Calculated properties

intermetallic TaIr (I41/amd) was studied in r²SCAN, from the Fermi surface, where its average plasma frequency ωp equals 5.14 eV.
Within r²SCAN, strontium mercury sulfide (SrHgS2) (Pnnm) is found to have a calculated band-gap energy of 2.80 eV.
Within r²SCAN, intermetallic Y3NiGa5 (P-62m) is found to have a mean atomic volume of 19.1 Å³/atom.
lutetium copper carbide (Lu3CuC4) (Immm) was studied in r²SCAN, where its D_calc equals 10.25 g cm⁻³, its E_compound − E_competing phases equals 107 meV atom⁻¹, its cohesive energy per atom equals 6.26 eV per atom and its D(EF) equals 0.33 per eV per atom.